First-principles data

HSE06-D3(BJ)//r2SCAN+rVV10 with a ωB97M-V cluster correction gives the etch step (*Si)3Si• + NF3(g) → (*Si)3SiF + NF2(g) (the dangling bond taking F from NF3) on Si(111) with a single hydrogen atom chemisorbed on each first-layer silicon atom (lateral cell size: 1.15 nm²) (remark: not checked against measurements) an energy change on adsorption of the intact reactant (negative if bound) of -0.12 eV, an energy of the separated products relative to the separated reactants of -3.31 eV, an energy change on forming the adsorbed products from the separated reactants of -3.43 eV and a desorption energy of the gas-phase product of 0.12 eV.
a collision-limit estimate on r2SCAN-D4//PBE0-D3(BJ) predicts that the gas-phase reaction CuCp(PH3) → CuCp + PH3 (remark: not checked against measurements) has a log10 of an upper bound on the high-pressure rate constant in s⁻¹ at 200 °C of -5.6, a log10 of an upper bound on the high-pressure rate constant in s⁻¹ at 300 °C of -1.5 and a log10 of an upper bound on the high-pressure rate constant in s⁻¹ at 400 °C of 1.4.
r2SCAN+rVV10 with PBEsol's Born charges and ε∞ gives an anatase TiO2 supercell of 16 formula units containing 1 substitutional Mg (Ti site) and 1 interstitial Mg (lowest arrangement found, stress-free, space group Pmm2, the ideal anatase cell's axes a ≤ b, single domain at 0 K and fixed strain) (remark: this method missed its lab check; the cell is polar, so this may be a frozen ferroelectric's response) an isotropic average of the static dielectric tensor of 59.8, an a-axis static dielectric constant of 85.7, a b-axis static dielectric constant of 69.4 and a static ε_r along c of 24.2.
ωB97M-V/C-PCM//B3LYP-D4 gives the aqueous-phase F⁻ attack that cleaves the Si–N bond of the SiN_x model cluster SiF3-N(SiH3)2 (3 additional explicit water molecules, 1 M etchant, associative mechanism) (remark: this method missed its lab check; the change with temperature is unreliable; ωB97M-V's Si-N barriers are far below those from measured etch rates) a lg(k/s⁻¹) per bond from Eyring theory at 80 °C and c(etchant) = 1 mol/L of 3.5.
optB88-vdW//r2SCAN+rVV10 gives tricarbonyl(1,3-cyclohexadiene)ruthenium adsorbed on clean (111) surface of copper (0.88 nm² periodic slab model) (remark: not checked against measurements; a lower, reacted state exists) an adsorption energy of the intact molecule, negative when bound of -0.68 eV.
r2SCAN with a full core hole gives an O atom (neighbours Zn at 1.91 Å (which has 4 O), Zn at 1.92 Å (5 O), In at 2.14 Å (6 O)) in a-In–Ga–Zn–O with cation ratio In:Ga:Zn = 1:1:2 (defect-free, melt-quenched sample 4, broadened by 1 eV, energy scale aligned to the experimental peak of ZnO) (remark: such values missed their lab check; a learned potential made the glass) an O K-edge XANES onset energy at σ = 0.25 Mb of 531.45 eV, a spectral centroid E_c of the oxygen K-edge absorption in the range 528 to 548 eV of 538.45 eV, a position of the 1st of 2 absorption peaks at the O K edge of 533.2 eV and an E_peak (O K-edge XAS, 2nd of 2 peaks) of 540.7 eV.
RPBE//rev-vdW-DF2 predicts that the reaction Si3H8* → SiH3SiH2SiH2* + H* on Si-terminated IrSi(011) (axes b < a < c) (remark: not checked against measurements; an adsorbate has partly split) has a reaction energy for separately adsorbed reactants and products of -1.82 eV.
DFT (PBEsol) gives Ag on Al's site at the 1/2⟨110⟩ edge dislocation in Al [Fm-3m] (Burgers vector 1/2⟨110⟩, line along ⟨112⟩, glide plane (111), one defect per 9.8 Å of line) a shortest interatomic distance to Ag at the core of 2.67 Å, a Löwdin charge on Ag at the dislocation core of 0.83 e, a separation between the most favourable binding site and the centre of the dislocation core of 4.7 Å and a percentage excess in Voronoi volume at its preferred site in the pristine core of -1.9 %.
rev-vdW-DF2 gives the reaction Zn(C2H5)* → Zn* + C2H5* on Mo(110) (remark: this method missed its lab check) an activation barrier relative to the adsorbed reactant of 0.20 eV.
ωB97M-V//ωB97X-D3(BJ) predicts that the gas-phase dissociation SnMe2F2 → SnMe2F + F (remark: not checked against measurements) has a BDE at 0 K of 5.19 eV.
r2SCAN ΔSCF on r2SCAN+rVV10 geometries predicts that an N atom (in ClH7HfN3Si; bonded to 2 H, Si and Hf) of the adsorbed product of the step Hf-N-H* + SiH2Cl2 → Hf-N-SiH2Cl* + HCl (earlier: HfCl4 binds at N-H and loses Cl as HCl, then NH3 replaces the grafted group's Cl with NH2, releasing HCl (three times)) on β-Si3N4(0001) surface with 6.0 NH2 and 6.0 NH groups per nm² (θ = 0.67 nm⁻²) (remark: not checked against measurements; the product may have lower forms) has a N 1s XPS peak shift in binding energy, referenced to N with 3 bonded H neighbours in NH3 vapour of -3.53 eV, an initial-state N 1s chemical shift referenced to N bonded to 3 H atoms in the free NH3 molecule of -1.08 eV and a final-state contribution to the N 1s core-level shift relative to N bonded to 3 H in gas-phase NH3 of -2.45 eV.
LAK on r2SCAN geometries predicts that a metal with a share of the trapped electrons at interstitial H (charge -1; with two electrons trapped on metals) in a-In–Ga–Zn–O with cation ratio In:Ga:Zn = 3:1:1 (remark: such values missed their lab check; a learned potential made the glass; most sites may ionize in a larger cell; some sites include a lasting rearrangement of the glass; most sites are probably less stable than at charge +1) has a mean absolute ⁷¹Ga quadrupolar coupling constant C_Q over 5 sites where that atom is Ga of 23.5 MHz, a minimum absolute ⁷¹Ga quadrupolar coupling constant C_Q among 5 sites where that atom is Ga of 11.0 MHz, a ⁷¹Ga QCC magnitude (C_Q), max. of 5 sites where the metal is Ga of 40.1 MHz and a 1σ site-to-site scatter of the unsigned ⁷¹Ga quadrupole coupling C_Q (e²qQ/h) for 5 sites where the atom in question is Ga of 12.0 MHz.
r2SCAN meta-GGA predicts that a near-interface Si dangling bond with two O and one Si back-bonds at SiO2 on Si(001) (model 2) (0.9 Å into the amorphous SiO2 from interface 1, total charge 0, reaction: Si-H + H2O → Si-OH + H2) (remark: one path at one site in one model; the products have a lower arrangement; only H's modes are counted; not checked against measurements) has a ΔE_ZPE‡ (forward, H) of -0.153 eV, a zero-point energy of the transition state minus that of the reactant state, with deuterium of -0.108 eV, a ZPE correction to the reverse activation energy (H) of -0.045 eV, a ΔZPE‡_rev (D) of -0.032 eV, a reaction-energy shift from zero-point motion for ¹H of -0.108 eV and a difference in zero-point energy between products and reactants, with deuterium of -0.076 eV.
PBEsol ΔSCF on r2SCAN+rVV10 geometries predicts that an Al atom (bonded to 3 C, and to 2 Ni of the surface) of intact adsorbed AlEt3 on bare NiSi(010), in the setting Pnma, whose b is the shortest axis (coverage 0.89 per nm²) (remark: not checked against measurements; the thin slab distorts; the surface is metastable, as it has a lower form; at best metastable, as a reacted form is lower) has a core-level Al 2p3/2 binding-energy shift (relative to Al bonded to 3 C in gaseous AlEt3, after adding the adsorbate-free surface's work function) of -1.87 eV.
RPBE gives germanium replacing copper in C16 CuAl2 (remark: not checked against measurements) a V_rel of 8.4 Å^3, a slope of the defect formation energy versus biaxial strain in the (001) plane (tensile positive) of -29 meV/% and a formation energy change per unit tensile strain under [100] uniaxial stress of -9 meV/%.
r2SCAN+rVV10 predicts that RuCp2 adsorbed on amorphous SiO2 with 4.1 Si-CH3 per nm² (adsorbed without dissociation, 0.69/nm²) (remark: one small patch, and a learned potential made the glass) has a minimum non-bonding separation of adsorbate H from surface O of 2.54 Å.
HSE06 hybrid DFT predicts that a defect pair of a vacant oxygen site and a vacant oxygen site in theta-Al2O3 [C2/m, #12] (minimum-energy configuration at every charge state) (remark: not checked against measurements) has an algebraically smallest eigenvalue of P_ij, the elastic dipole tensor, in the 0 charge state (positive if the crystal expands) of -12.1 eV, an intermediate eigenvalue of the elastic dipole tensor in charge state 0 (positive for lattice expansion) of -3.1 eV and a P_1 in the 0 charge state (elastic dipole principal values ordered P_1 ≥ P_2 ≥ P_3, positive for dilatation of the crystal) of -1.1 eV.
RPBE//r2SCAN+rVV10 gives the etch step *Hf + *OH + HF(g) + H2O(g) → *Hf-F + H2O(g) + H2O(g) (HF turning OH into H2O, with H2O as the proton's relay) on hydroxyl-terminated monoclinic-phase HfO2(001) carrying 7.6 bridging OH groups per nm² (in-plane supercell area: 1.06 nm2) (remark: not checked against measurements; other bonds change too) an overall reaction energy at the most favorable site found, separated reactants to separated products of -0.57 eV.
ωB97M-V//ωB97X-D3(BJ) predicts that WCl⁻ formation by electron attachment to gas-phase WHCl with loss of a neutral hydrogen atom (remark: not checked against measurements) has a reaction threshold energy from thermochemistry at 0 K of 1.35 eV.
RPBE//rev-vdW-DF2 predicts that Co(CH2CHCH2)(CO)3(a) → Co(CH2CHCH2)(CO)2(a) + CO(a) at the Si-terminated CoSi2(111) surface has a transition-state energy referenced to the vapor-phase reactant of 1.13 eV.
HSE06 (partly with r2SCAN force constants) + T-matrix and Boltzmann transport predicts that nitrogen replacing oxygen in rhombohedral ZnInGaO4 [R3m, #160] (ordered structure, O site coordinated by 3 Ga and 1 Zn, neutral charge state, 1 unpaired electron, defect concentration 1×10²⁰ cm⁻³) (remark: the same calculation in r2SCAN missed its lab check; leaves out scattering by the defect's spin or reorientation; the real, disordered material conducts heat much less well) has an in-plane (⊥ c) lattice thermal conductivity at room temperature of 27.8 W/m·K and a lattice thermal conductivity along the c axis at room temperature of 19.4 W/m·K.
r2SCAN ΔSCF predicts that a Ti atom (bonded to 6 N at 1.87 to 2.42 Å and 1 O at 2.10 Å; bonded to the added N; 0.3 Å outside the electrode's outer plane) at interstitial N (1.7 Å into the monoclinic HfO2(010) from the electrode's outer plane) in a stack of O-enriched TiN(001)/monoclinic HfO2(010)/TiN(001) heterostructure (O excess of 3.7 nm⁻²) (remark: atoms' shifts narrowly missed their lab check; one small model of the interface; includes a wider rearrangement of the stack) has a Ti 2p3/2 XPS peak position in binding energy (E_F = 0, calibrated to one measured peak) of 455.86 eV and a Ti 2p binding energy shift with respect to the average peak position within the electrode without the defect of 0.89 eV.
ωB97X-D3(BJ) predicts that the transition state of the gas-phase protolysis RuCp2 + HI → RuCpI + CpH (on the singlet potential energy surface) has a magnitude of the imaginary vibrational frequency of 347 cm^-1 and a Hirshfeld group charge Q of the atoms originating from the first reactant of 0.57 e.
LDA on rescaled PBEsol geometries gives the step along [1-11] on the (110) surface of MoSi2 (C11b structure, unreconstructed, one layer high, from the vicinal (2 1 -1) surface with terraces 5.9 Å wide, third lowest-energy edge termination in PBEsol at midway chemical potentials, whose least coordinated atom is Mo with 5 neighbours, with 1 fewer Si atom per period than the crystal and its terraces would have) (remark: the same calculation in r2SCAN+rVV10 missed its lab check) a step formation energy per period at chemical potentials midway between the elemental limits of 1747 meV, a step line energy at the midpoint of the chemical potential range bounded by the pure elements of 388.3 meV/Å, a formation energy per step period at the chemical potential of elemental molybdenum of 1311 meV and a formation energy per step period at the chemical potential of elemental silicon of 2183 meV.
r2SCAN+rVV10 gives layered hexagonal (held flat) AlN with B on 4.17% of the cation sites (clamped to the wurtzite phase's (0001) plane at -3% biaxial strain, one quasi-random Al46B2N48 cell) (remark: not checked against measurements) a total energy relative to the wurtzite-structure film of 657.4 meV per formula unit.
HSE06 on r2SCAN geometries predicts that a Zn atom (bonded to 4 O and 1 H; to 5 O without the defect; 1.80 Å from the defect) at an O vacancy holding one H (charge -1; as H on metal; the missing O was bonded to 1 In and 2 Zn; nearest metals Zn at 1.9 Å, Zn at 2.2 Å, In at 2.4 Å, In at 2.8 Å and Zn at 3.1 Å) in a-In–Ga–Zn–O with cation ratio In:Ga:Zn = 2:1:3 (remark: such values missed their lab check; a learned potential made the glass; it may ionize in a larger cell; metals trap two of the electrons, and in HSE06 such forms are almost never as stable as charge +1) has a C_Q(⁶⁷Zn) of -22.1 MHz.
HSE06 (partly with r2SCAN force constants) + T-matrix and Boltzmann transport predicts that iron replacing tin in rutile SnO2 (defect conc. 1E20/cm3, q = +1, 3 unpaired e⁻, directional avg., excl. free-carrier scattering) (remark: the same calculation in r2SCAN missed its lab check on dopants that give free carriers; the defect's scattering is probably a little low; leaves out scattering by the defect's spin or reorientation; the change in the bonds probably reaches beyond the atoms calculated) has a phonon heat conductivity at a temperature of 200 K of 58.3 W/m·K, a phonon heat conductivity at a temperature of 400 K of 28.4 W/m·K and a phonon heat conductivity at a temperature of 600 K of 18.8 W/m·K.
HSE06 + Boltzmann transport with a constant mean free path predicts that hexagonal Ba5Al5Pb [P-6m2, #187] (r2SCAN lattice parameters and atomic positions) (remark: the same calculation in r2SCAN missed its lab check) has an ordinary R_H at 295 K (H ∥ a, low-field limit, negative if electron-like) of 11.7 ×10⁻¹⁰ m³/C, a 295 K low-field ordinary Hall coefficient (B along c, electrons negative, holes positive) of -3.72 ×10⁻¹⁰ m³/C and a low-field ordinary Hall constant at 295 K, averaged over field directions (positive if hole-like) of 6.59 ×10⁻¹⁰ m³/C.
r2SCAN+rVV10 gives the reaction O(g) → O(surface) on O adsorbed on clean Rh(100), coverage 13.9 nm⁻² (in-plane supercell area: 1.15 nm2) (remark: this method missed its lab check; a rebuilt layer, which a real surface needn't reach; its electronic state is in doubt) an integral reaction energy at this coverage, averaged from zero coverage of -4.62 eV.
ωB97M-V//ωB97X-D3(BJ) gives the gas-phase dissociative ionization e⁻ + CH3CF=CH2 → CH3CCH2 + F⁺ + 2 e⁻ (parent molecule: 2-fluoropropene) a reaction threshold energy from thermochemistry at 0 K of 22.81 eV.
rev-vdW-DF2 with HSE06 band edges predicts that erbium replacing tungsten in 2H-WSe2 [P6_3/mmc, #194] (using elemental reference phases for the atomic chemical potentials) (remark: the guest's 4f shell is frozen; not checked against measurements) has a defect formation energy E^f for a mid-gap Fermi level of -0.37 eV and an energetically most favorable charge state, Fermi level halfway between VBM and CBM of -1 e.
HSE06 on r2SCAN+rVV10 geometries predicts that (Mg, Si)-codoped GaN in the rocksalt structure (16.7% and 16.7% of cation sites, respectively) (0 GPa, Ga32Mg8Si8N48 quasirandom supercell, single configuration) (remark: not checked against measurements) has a highest occupied level relative to that of the wurtzite phase, aligned at the anions of -0.29 eV and a CBO with respect to the wurtzite phase (anion-aligned, positive if higher than in wurtzite) of -0.64 eV.